Simulation summary

| Formula | Symmetry | System | Theory | Result |
|---|---|---|---|---|
| KLiBi$_{2}$O$_{6}$ | R32 | in the unit cell of KLiNb$_{2}$O$_{6}$ | PBEsol | average nearest-neighbor distance 2.021 angstrom; average Bi-site bond length (6 nearest neighbors) 2.050 angstrom |
| La2Sc2SnSi | I4mm | +1% biaxial strain in the (001) plane, other dimensions held | PBEsol | average nearest-neighbor distance 3.030 angstrom; shortest Sn–X distance (X in the first shell) 3.060 angstrom; longest Sn bond length in the first coordination shell 3.377 angstrom |
| RuPtCu2Al8 | C2 | +1% biaxial strain in the (001) plane, other dimensions held | PBE | average nearest-neighbor distance 2.568 angstrom; shortest Cu–X distance (X in the first shell) 2.524 angstrom; longest Cu bond length in the first coordination shell 2.657 angstrom |
| ordered Ge$_{0.125}$Si$_{0.875}$ | R3 | [1$\bar{1}$00]–[0001] shear strain: +1.12% | PBEsol | average nearest-neighbor distance 2.353 angstrom; shortest Ge–X distance (X in the first shell) 2.405 angstrom; longest Ge bond length in the first coordination shell 2.427 angstrom |
| GaAlNP | P3m1 | [11$\bar{2}$0] axis strained by -3%, remaining dimensions unchanged | PBEsol | average nearest-neighbor distance 2.016 angstrom; shortest Ga–X distance (X in the first shell) 2.057 angstrom; longest Ga bond length in the first coordination shell 2.321 angstrom |
| In2TeS | Fmmm | +1.6% biaxial strain in the (001) plane, other dimensions held | r2SCAN | average nearest-neighbor distance 2.848 angstrom; shortest Te–X distance (X in the first shell) 2.834 angstrom; longest Te bond length in the first coordination shell 2.834 angstrom |
| Pd3La3TlGa2 | P3 | on the lattice of Mg3La3TlGa2 | PBE | average nearest-neighbor distance 2.767 angstrom; average Pd-site bond length (12 nearest neighbors) 3.459 angstrom |
| WHf$_{2}$SiO$_{8}$ | P3 | in the unit cell of WGe$_{2}$SiO$_{8}$ | rev-vdW-DF2 | average nearest-neighbor distance 1.794 angstrom; average Hf-site bond length (first coordination sphere) 1.942 angstrom |
| molybdenum monoboride | I4$_{1}$/amd | [110] axis strained by +2%, remaining dimensions unchanged | PBEsol | average nearest-neighbor distance 2.090 angstrom; shortest Mo–X distance (X in the first shell) 2.303 angstrom; longest Mo bond length in the first coordination shell 2.495 angstrom |
| Pt$_{3}$Cd$_{3}$Ga$_{2}$ | Pmm2 | [001] axis strained by +1.6%, remaining dimensions unchanged | PBE | average nearest-neighbor distance 2.628 angstrom; shortest Ga–X distance (X in the first shell) 2.428 angstrom; longest Ga bond length in the first coordination shell 2.951 angstrom |
| CoAg2Cu | P2/m | on the lattice of CoNi2Cu | PBEsol | average nearest-neighbor distance 2.440 angstrom; average Ag-site bond length (12 nearest neighbors) 2.466 angstrom |
| GaSc$_{2}$BN$_{4}$ | Pm | in the unit cell of GaAl$_{2}$BN$_{4}$ | PBE | average nearest-neighbor distance 1.716 angstrom; average Sc-site bond length (4 nearest neighbors) 1.941 angstrom |
| HfRuTi$_{2}$O$_{8}$ | P422 | in the unit cell of HfGeTi$_{2}$O$_{8}$ | PBE | average nearest-neighbor distance 1.963 angstrom; average Ru-site bond length (8 nearest neighbors) 2.141 angstrom |
| HfZrGe2O8 | I-4m2 | on the lattice of HfZrSi2O8 | PBEsol | average nearest-neighbor distance 1.767 angstrom; average Ge-site bond length (4 nearest neighbors) 1.707 angstrom |
| MnP-type palladium monogermanide | Pnma | [100]–[001] shear strain: +3.6% | PBE | average nearest-neighbor distance 2.521 angstrom; shortest Pd–X distance (X in the first shell) 2.489 angstrom; longest Pd bond length in the first coordination shell 3.066 angstrom |
| Ga6TeSe2S3 | - | sheet, +0.8% uniaxial strain along a shortest lattice vector | r2SCAN | average nearest-neighbor distance 2.423 angstrom; thickness excluding van der Waals radii 4.840 angstrom; shortest Se–X distance (X in the first shell) 2.436 angstrom; longest Se bond length in the first coordination shell 2.442 angstrom; in-plane lateral strain -0.198 % |
| ZrTiN2 | P3m1 | +1% biaxial strain in the (0001) plane, other dimensions held | LDA | average nearest-neighbor distance 2.179 angstrom; shortest Zr–X distance (X in the first shell) 2.243 angstrom; longest Zr bond length in the first coordination shell 2.253 angstrom |
| TiHfO4 | F-43m | on the lattice of GeHfO4 | PBEsol | average nearest-neighbor distance 1.789 angstrom; average Ti-site bond length (4 nearest neighbors) 1.768 angstrom |
| ordered Hf$_{0.75}$Zr$_{0.25}$O$_{2}$ | Amm2 | [010]–[100] shear strain: +1.12% | PBE | average nearest-neighbor distance 2.066 angstrom; shortest O–X distance (X in the first shell) 2.061 angstrom; longest O bond length in the first coordination shell 2.079 angstrom |
| Tl2SnSe3 | P-1 | on the lattice of K2SnSe3 | PBEsol | average nearest-neighbor distance 2.747 angstrom; average Tl-site bond length (first coordination sphere) 3.643 angstrom |
| niobium diselenide | - | freestanding sheet, biaxial strain ε$_{∥}$ = +1.5% | LDA | average nearest-neighbor distance 2.586 angstrom; thickness excluding van der Waals radii 3.297 angstrom; shortest Se–X distance (X in the first shell) 2.586 angstrom; longest Se bond length in the first coordination shell 2.586 angstrom |
| W$_{2}$MoSi$_{6}$ | C222 | +1% (001) biaxial strain, out-of-plane dimension fixed | PBE | average nearest-neighbor distance 2.581 angstrom; shortest Si–X distance (X in the first shell) 2.574 angstrom; longest Si bond length in the first coordination shell 2.725 angstrom |
| BaCuPbO$_{4}$ | I4mm | in the unit cell of SrCuPbO$_{4}$ | PBEsol | average nearest-neighbor distance 2.059 angstrom; average Ba-site bond length (9 nearest neighbors) 2.677 angstrom |
| Lu$_{2}$ZnS$_{4}$ | Fd$\bar{3}$m | in the unit cell of Lu$_{2}$CdS$_{4}$ | PBEsol | average nearest-neighbor distance 2.518 angstrom; average Zn-site bond length (4 nearest neighbors) 2.446 angstrom |